Within PBE0-D3(BJ), gaseous WOCl4(NH3) is found to have a coordination bond length W-O, central atom to ligand of 1.673 Å, a coordination bond length W-Cl, central atom to ligand of 2.308 Å, a coordination bond length W-N, central atom to ligand of 2.413 Å, an intrinsic atomic orbital charge on the central W of 1.55 e and a Bader partial charge on the W centre of 2.73 e. Within transition-state theory on HSE06-D3(BJ)//r²SCAN+rVV10, the reaction N-H* + CoCp2 → N-Co(C5H5)* + CpH (CoCp2 = bis(cyclopentadienyl)cobalt) on amorphous Si3N4 with 4.3×10¹⁴ cm⁻² NH2 and 4.3×10¹⁴ cm⁻² NH (1.16 nm² cell, gas at 10 Pa) (remark: r2SCAN+rVV10 missed its lab check on sticking probabilities; a lower path may exist; a spin crossing wasn't calculated; its edge-sharing tetrahedra may be unusually reactive; its electronic state is in doubt; one patch of a glass that a learned potential made; the slab has a lower form) is found to have a log10 of the site-normalized net reaction rate in s⁻¹ at 150 °C, with competing channels neglected of -9.4, a log10 of the site-normalized net reaction rate in s⁻¹ at 250 °C, with competing channels neglected of -7.9, a log10 of the site-normalized net reaction rate in s⁻¹ at 350 °C, with competing channels neglected of -6.9 and a log10 of the site-normalized net reaction rate in s⁻¹ at 450 °C, with competing channels neglected of -6.1. Within RPBE//rev-vdW-DF2, the cyclo-C(CHC)CCCHCHCH adsorption structure on Ru(10-11) (remark: the same calculation in rev-vdW-DF2 missed its lab check) is found to have a formation energy (reference species: CH4(g), H2(g)) of 9.94 eV. the gas-phase dissociative electron attachment e⁻ + TiCp2Cl2 → TiCpCl2 + Cp⁻ was studied in B2GP-PLYP-D3(BJ)//ωB97X-D3(BJ) (remark: not checked against measurements), where its thermochemical threshold at 0 K equals 1.02 eV. tetragonal P42/nmc Hf0.5Zr0.5O2 with Gd substituting 6.25% of the cation sites and charge-compensating vacancies on 1.56% of the O sites (clamped to the polar phase's (001) plane at -1% biaxial strain, in its own lowest orientation, one quasi-random Hf15Zr15Gd2O63 cell) was studied in r2SCAN meta-GGA (remark: the same calculation in r2SCAN+rVV10 missed its lab check; the tetragonal cell is distorted, and is tetragonal only on average), where its mean strain-clamped static permittivity, electronic plus ionic equals 30.9, its out-of-plane static permittivity at constant strain, with the four-fold axis perpendicular to the film equals 21.8, its smallest principal static relative permittivity, strain-clamped equals 21.6, its intermediate principal static dielectric constant (strain-clamped) equals 33.5 and its highest principal static relative permittivity at constant strain equals 37.5. Within rev-vdW-DF2, CH2CH2I* on Mo(110) (remark: some starts fell apart, so it may be short-lived) is found to have a shortest C–Mo bond length between adsorbate and surface of 2.29 Å, a shortest H–Mo bond length between adsorbate and surface of 2.10 Å, a maximum C-H bond length within the adsorbate of 1.15 Å, an adsorbate C–C bond length of 1.51 Å and a d(C–I) in the adsorbate of 2.23 Å. Within RPBE, a Ge dangling bond with three Ge back-bonds in the near-interface region of Ge(001) covered by GeO2 (0.9 Å into the Ge from interface 1, total charge 0, reaction: Ge• + HF → Ge-F + H) (remark: one path at one site in one model; a route with other bond changes is lower; may include a change elsewhere in the stack; the end is hardly a minimum; not checked against measurements) is found to have a reverse barrier of 0.01 eV. A Si dangling bond (backed by three Si, a model of the Pb1 centre) with added CH3 near the interface of SiO2 on (001)-oriented Si (0.7 Å into the Si from interface 2) was studied in HSE06 hybrid DFT (remark: one site in one model; the site was built around H, so may be tight; a lower structure may be missing; not checked against measurements), where its passivation reaction energy (negative if exothermic) exchanging atoms with graphite and H2 molecules (Fermi level at mid-gap of Si) equals -1.72 eV and its ΔE_rxn for passivation (CH4 in, 1/2 H2 out, E_F at Si midgap, neg. = exothermic) equals -0.35 eV. Within r²SCAN ΔSCF on r²SCAN+rVV10 geometries, a surface Si atom (bonded to O and 2 C, and to O of the adsorbate; 1.4 Å below the adsorbate-free surface's top heavy atom) beside reacted CF3COOH (turned into C3H4F3O2 (with CH3 from the slab, on Si)) on α-cristobalite SiO2(101) surface with 2.4 OSi(CH3)3 and 2.4 OH groups per nm² (coverage 0.61 per nm²) (remark: its lab check passed, but had no case like this; one of several forms of this termination; other products may be lower) is found to have a Si 2p3/2 core ionization energy (relative to the vacuum level of the surface with no adsorbate, calibrated using one experimental peak) of 106.47 eV, a Si 2p3/2 chemical shift referenced to the substrate's own Si 2p3/2 line of -1.37 eV, an initial-state component of the Si 2p3/2 binding energy shift with respect to the substrate line of -1.17 eV and a Si 2p3/2 core-level shift from the substrate line (final-state part only) of -0.20 eV. the gas-phase dipolar dissociation e⁻ + FeF(CO)3 → FeF(CO)2⁻ + CO⁺ + e⁻ was studied in r²SCAN-D4//ωB97X-D3(BJ) (remark: not checked against measurements; a ground state's spin is unsure), where its thermochemical threshold at 0 K equals 12.63 eV. Within r²SCAN + SOC + Boltzmann transport with a constant relaxation time, Y2Ni2Sn (Immm, #71) (r2SCAN structure, axes a < b < c) (remark: the same calculation in r2SCAN missed its lab check on Hall coefficients for a constant mean free path; a component's sign depends on the scattering that is assumed) is found to have an ordinary Hall coefficient R_0 at 295 K in a weak field parallel to a (negative for electron-like carriers) of -4.22 ×10⁻¹⁰ m³/C, a normal Hall coefficient at 295 K (low field along b, negative for n-type conduction) of -3.90 ×10⁻¹⁰ m³/C, an initial slope dρ_H/dB of the ordinary Hall resistivity at 295 K for B ∥ c (negative if electron-like) of -0.510 ×10⁻¹⁰ m³/C and a direction-averaged ordinary low-field Hall coefficient R_H at 295 K (negative for electrons) of -2.88 ×10⁻¹⁰ m³/C. hexafluoroacetylacetone (enol) adsorbed on 4H-SiC(0001), with one H on each top Si atom (coverage 1.02 per nm², intact) was studied in ωB97M-V//r²SCAN+rVV10 (remark: not checked against measurements), where its E_ads (negative for stable adsorption) equals -0.51 eV. gaseous Nb(NtBu)F2 (name: (tert-butylimido)difluoroniobium) was studied in binary-encounter-Bethe (BEB) theory on Hartree-Fock orbitals with an ωB97M-V threshold (remark: not checked against measurements; Hartree-Fock's electronic state may differ from DFT's), where its total electron ionization cross section at 10 eV equals 0.198 Å², its total electron ionization cross section at 12 eV equals 0.593 Å², its total electron ionization cross section at 15 eV equals 1.68 Å², its total electron ionization cross section at 20 eV equals 5.05 Å², its total electron ionization cross section at 30 eV equals 10.7 Å² and its total electron ionization cross section at 50 eV equals 15.9 Å². the first TS along the Si-N cleavage path for attack of H3PO4 on the silicon nitride model cluster Si(NH2)2F-NHSiH3 (solvent: water) (3 further explicit waters, etchant at 1 mol/L, associative path; at this point: Si-O forms) was studied in B3LYP-D4/C-PCM, where its Si–N_LG distance (LG: leaving group) equals 1.688 Å, its magnitude of the imaginary frequency ν‡ equals 51 1/cm, its internuclear distance of the nascent Si–O bond equals 2.819 Å and its angle between the incoming and leaving groups at the reaction center equals 79 degrees. An In atom (neighbours O at 2.02, 2.11, 2.19 and 2.19 Å; H at 1.91 Å; nearest metal In at 3.04 Å; 1.91 Å from the defect) at interstitial H (charge -1; as H on metal; nearest metals In at 1.9 Å, In at 1.9 Å, Ga at 2.7 Å, Zn at 3.0 Å and Zn at 3.0 Å) in amorphous 3:1:1 indium-gallium-zinc oxide was studied in r2SCAN meta-GGA (remark: such values missed their lab check, which had only other elements; a learned potential made the glass; usually not the lowest form at this charge; includes a lasting rearrangement of the glass), where its ¹¹⁵In quadrupole coupling C_Q (eQV_zz/h) equals -238 MHz and its quadrupolar asymmetry equals 0.72. gaseous MoOCl2 (name: dichlorooxomolybdenum) was studied in binary-encounter-Bethe (BEB) theory on Hartree-Fock orbitals with an ωB97M-V threshold (remark: not checked against measurements; Hartree-Fock's electronic state may differ from DFT's), where its peak electron-impact total ionization cross section (TICS) equals 11.0 Å² and its energy of the electron-impact ionisation cross-section maximum equals 78 eV. Within HSE06 on r²SCAN geometries, an O atom (bonded to 1 In and 2 Ga; 2.59 Å from the defect) at an O vacancy holding one H (charge +1; as H on metal; the missing O was bonded to 3 Ga; nearest metals Ga at 1.8 Å, Ga at 2.3 Å, Ga at 2.8 Å, Ga at 3.0 Å and Ga at 3.1 Å) in amorphous In-Ga-Zn oxide (In:Ga:Zn = 1:4:1) (remark: such values missed their lab check; a learned potential made the glass) is found to have an oxygen-17 quadrupolar coupling C_Q of 6.66 MHz. the Σ51(551)[1-10] symmetric tilt GB in fcc Cu was studied in DFT (PBEsol) (remark: not checked against measurements), where its separation work equals 3.01 J m-2. Within HSE06 hybrid DFT, dangling bond on a silicon atom with two Si and one O nearest neighbors, in the vicinity of the interface of the Si(001)/SiO2/HfO2 stack (0.6 Å into the Si from interface 1, the upper (001) face of Si against SiO2, total charge 0, reaction: Si-F + H2O → Si-OH + HF) (remark: one path at one site in one model; not checked against measurements) is found to have an E(initial) w.r.t. isolated passivated site (q = 0) + gas-phase H2O of 1.22 eV, an energy of the transition state with respect to a lone neutral passivated site and a free H2O molecule of 2.49 eV and a final-state energy relative to the isolated neutral passivated site and gas-phase H2O of -0.37 eV. Within B3LYP-D4/C-PCM, the cleavage of the B–F bond of [B(OH)3-F]⁻ by OH⁻ in water (3 further explicit waters, etchant at 1 mol/L, dissociative path) (remark: this method missed its lab check; continuum solvation is poor at so high a charge) is found to have an increase in Gibbs energy at 25 °C across the pair of points setting the barrier in ωB97M-V of 49.9 kJ/mol. Within ωB97M-V/C-PCM//B3LYP-D4, aqueous-phase oxidation of the Ge-H bond in the Ge(GeH3)2(OH)-H cluster model of Ge by the HO2⁻ anion (3 further explicit waters, etchant at 1 mol/L, one-step oxidation) (remark: this method missed its lab check) is found to have a Gibbs free energy of the reactant complex relative to the separated reactants at 25 °C of 6.0 kJ/mol and a free energy of the product complex with respect to the isolated reactants at 25 °C of -360.1 kJ/mol. tetragonal P42/nmc HfO2 with Y substituting 6.25% of the cation sites and charge-compensating vacancies on 1.56% of the O sites (stress-free, one quasi-random Hf30Y2O63 cell) was studied in r2SCAN meta-GGA (remark: the same calculation in r2SCAN+rVV10 missed its lab check; the tetragonal cell has distorted in this method), where its E − E_Pca2_1 equals 42.1 meV per formula unit. the Si + Ge system (two neutral atoms in free space) (lowest electronic state found) was studied in scalar-relativistic r²SCAN, where its energy of the next electron configuration found above the lowest at 1.8 Å separation equals 0.16 eV and its energy of the next electron configuration found above the lowest at 2 Å separation equals 0.45 eV. gaseous FeF3 (name: iron trifluoride) was studied in ωB97M-V without VV10//ωB97X-D3(BJ), where its dipole moment μ equals 0.01 D.